DFT results

| formula | case | functional | remark | log10 uptake rate on W(110) minus log10 uptake rate on ZrO2 at 150 °C | log10 uptake rate on W(110) minus log10 uptake rate on ZrO2 at 250 °C | log10 uptake rate on W(110) minus log10 uptake rate on ZrO2 at 350 °C |
|---|---|---|---|---|---|---|
| W(110) (bare) versus the hydroxylated monoclinic ZrO2(-111) surface (4.5 bridging OH groups per nm²) | initial uptake of tetrakis(dimethylamido)hafnium after the inhibitor 3-hexyne (100 Pa; a layer with a one-molecule gap in each cell wherever it stays), partial pressure of the precursor: 10 Pa | transition-state theory on r²SCAN+rVV10 (no better than guessing on published processes) | this method missed its lab check on sticking probabilities; first steps on ideal surfaces, not a film's selectivity; this approach missed its lab check on selectivity; uptake on W(110) is rough; uptake on ZrO2 is rough | -7.4 | -8.1 | -8.4 |